Simulation summary

Calculations on amorphous aluminum silicon oxynitride (Al₀.₆₅Si₀.₃₅O₀.₈₅₅N₀.₅₄₇) with r²SCAN with HSE06's shift (remark: a learned potential made the glass) yield a computed Tauc gap of 5.08 eV and a refractive index at a wavelength of 633 nm of 1.803.
With r²SCAN with HSE06's shift, we obtain for a-Ta₀.₅₈Bi₀.₁₉Ti₀.₁₆Ba₀.₀₇O₂.₁₂ (remark: a learned potential made the glass) a computed Tauc gap of 4.29 eV and a refractive index at a wavelength of 633 nm of 2.160.
Calculations on a-Sb₀.₄₇Te₀.₂₉As₀.₁₅S₀.₀₉ with r²SCAN with HSE06's shift (remark: a learned potential made the glass; this method failed a lab check: Tauc gap, between like materials) yield a computed Tauc gap of 0.592 eV.
With r²SCAN with HSE06's shift, we obtain for amorphous Si33Se67 (remark: a learned potential made the glass; this method failed a lab check: Tauc gap, between like materials) a computed Tauc gap of 2.59 eV.
With r²SCAN with HSE06's shift, we obtain for a-Ge₀.₃₆Te₀.₃₅Se₀.₂₉ (remark: a learned potential made the glass; this method failed a lab check: Tauc gap, between like materials) a computed Tauc gap of 0.778 eV.
Calculations on a-Se₀.₄₈As₀.₃₉Ag₀.₁₃ with r²SCAN with HSE06's shift (remark: a learned potential made the glass; this method failed a lab check: Tauc gap, between like materials) yield a computed Tauc gap of 1.07 eV.
Calculations on a-B₀.₄₅Al₀.₃₂P₀.₂₃O₁.₇₃ with r²SCAN with HSE06's shift (remark: a learned potential made the glass) yield a computed Tauc gap of 7.57 eV and a refractive index at a wavelength of 633 nm of 1.512.
With r²SCAN with HSE06's shift, we obtain for amorphous As48Ag5Se47 (remark: a learned potential made the glass; this method failed a lab check: Tauc gap, between like materials) a computed Tauc gap of 1.23 eV.
With r²SCAN with HSE06's shift, we obtain for a-Ge₀.₂₇Se₀.₂₇S₀.₂₄As₀.₂₂ (remark: a learned potential made the glass; this method failed a lab check: Tauc gap, between like materials) a computed Tauc gap of 1.42 eV.
With r²SCAN with HSE06's shift, we obtain for a-Si₀.₆₄Ca₀.₂₄Al₀.₀₇Zn₀.₀₅O₁.₆₈ (remark: a learned potential made the glass) a computed Tauc gap of 6.08 eV and a refractive index at a wavelength of 633 nm of 1.572.
With r²SCAN with HSE06's shift, we obtain for amorphous hafnium aluminum oxynitride (Hf₀.₇₇Al₀.₂₃O₁.₄₁₈N₀.₃₁₁) (remark: a learned potential made the glass) a computed Tauc gap of 4.16 eV and a refractive index at a wavelength of 633 nm of 2.150.
Calculations on a-Hf₀.₇₂Ba₀.₁₈Al₀.₁O₁.₇₇ with r²SCAN with HSE06's shift (remark: a learned potential made the glass) yield a computed Tauc gap of 5.64 eV and a refractive index at a wavelength of 633 nm of 1.974.
Calculations on a-Sb₀.₄₂Te₀.₄In₀.₁₈ with r²SCAN with HSE06's shift (remark: a learned potential made the glass; this method failed a lab check: Tauc gap, between like materials) yield a computed Tauc gap of 0.306 eV.
With r²SCAN with HSE06's shift, we obtain for amorphous As7Sn7Se86 (remark: a learned potential made the glass; this method failed a lab check: Tauc gap, between like materials) a computed Tauc gap of 1.38 eV.
With r²SCAN with HSE06's shift, we obtain for a-Al₀.₇₅Hf₀.₁Zr₀.₁Si₀.₀₅O₁.₆₃ (remark: a learned potential made the glass) a computed Tauc gap of 5.76 eV and a refractive index at a wavelength of 633 nm of 1.771.
With r²SCAN with HSE06's shift, we obtain for a-Al₀.₈₄Hf₀.₁₆Ox (remark: a learned potential made the glass) a computed Tauc gap of 6.02 eV and a refractive index at a wavelength of 633 nm of 1.749.
With r²SCAN with HSE06's shift, we obtain for a-Te₀.₅₉Se₀.₂₆Ge₀.₁₅ (remark: a learned potential made the glass; this method failed a lab check: Tauc gap, between like materials) a computed Tauc gap of 0.773 eV.
With r²SCAN with HSE06's shift, we obtain for a-Hf₀.₇₁Nb₀.₂₉O₂.₁₅ (remark: a learned potential made the glass) a computed Tauc gap of 4.25 eV and a refractive index at a wavelength of 633 nm of 2.181.
Calculations on amorphous Ga30Ge20Te50 with r²SCAN with HSE06's shift (remark: a learned potential made the glass; this method failed a lab check: Tauc gap, between like materials) yield a computed Tauc gap of 0.706 eV.
Calculations on amorphous Ge32Sb27Se41 with r²SCAN with HSE06's shift (remark: a learned potential made the glass; this method failed a lab check: Tauc gap, between like materials) yield a computed Tauc gap of 0.580 eV.
With r²SCAN with HSE06's shift, we obtain for Sn$_{22.1}$Si$_{5.5}$Ga$_{3.4}$In$_{3.4}$O$_{65.5}$ glass (remark: a learned potential made the glass) a computed Tauc gap of 2.72 eV and a refractive index at a wavelength of 633 nm of 1.953.
With r²SCAN with HSE06's shift, we obtain for a-Al₀.₅₅Ti₀.₂₉La₀.₁₆O₁.₆₅ (remark: a learned potential made the glass) a computed Tauc gap of 4.41 eV and a refractive index at a wavelength of 633 nm of 1.939.
Calculations on a-Hf₀.₅₂Si₀.₂₇Al₀.₁₁Zr₀.₁O₁.₉₄ with r²SCAN with HSE06's shift (remark: a learned potential made the glass) yield a computed Tauc gap of 5.74 eV and a refractive index at a wavelength of 633 nm of 1.894.
With r²SCAN with HSE06's shift, we obtain for a-In₀.₆₃Sn₀.₂₃Si₀.₀₈W₀.₀₆O₁.₇₄ (remark: a learned potential made the glass) a computed Tauc gap of 2.64 eV and a refractive index at a wavelength of 633 nm of 2.032.
Calculations on amorphous aluminum hafnium silicon oxynitride (Al₀.₅₅Hf₀.₂₄Si₀.₂₁O₁.₀₈₉N₀.₄₂₄) with r²SCAN with HSE06's shift (remark: a learned potential made the glass) yield a computed Tauc gap of 4.46 eV and a refractive index at a wavelength of 633 nm of 1.894.
Calculations on a-Pb₀.₃₆Al₀.₃₄Hf₀.₃O₁.₄₇ with r²SCAN with HSE06's shift (remark: a learned potential made the glass) yield a computed Tauc gap of 3.66 eV and a refractive index at a wavelength of 633 nm of 2.098.
Calculations on a-Ge₀.₄₅Se₀.₃₉Te₀.₁₆ with r²SCAN with HSE06's shift (remark: a learned potential made the glass; this method failed a lab check: Tauc gap, between like materials) yield a computed Tauc gap of 0.854 eV.
Calculations on amorphous Ta51Si34Hf15 oxide with r²SCAN with HSE06's shift (remark: a learned potential made the glass) yield a computed Tauc gap of 4.92 eV and a refractive index at a wavelength of 633 nm of 1.887.
With r²SCAN with HSE06's shift, we obtain for amorphous hafnium aluminum oxynitride (Hf₀.₈₅Al₀.₁₅O₁.₃₅₃N₀.₃₈₂) (remark: a learned potential made the glass) a computed Tauc gap of 4.00 eV and a refractive index at a wavelength of 633 nm of 2.210.
Calculations on a-La₀.₃₉Sc₀.₃₄Hf₀.₂₇O₁.₆₄ with r²SCAN with HSE06's shift (remark: a learned potential made the glass) yield a computed Tauc gap of 5.38 eV and a refractive index at a wavelength of 633 nm of 2.087.
With r²SCAN with HSE06's shift, we obtain for a-Ta₀.₅₁Zn₀.₂₉Nb₀.₂O₂.₀₆ (remark: a learned potential made the glass) a computed Tauc gap of 4.54 eV and a refractive index at a wavelength of 633 nm of 2.068.
Calculations on amorphous silicon magnesium oxynitride (Si₀.₉₅Mg₀.₀₅O₀.₇₆₁N₀.₇₉₂) with r²SCAN with HSE06's shift (remark: a learned potential made the glass) yield a computed Tauc gap of 4.71 eV and a refractive index at a wavelength of 633 nm of 1.787.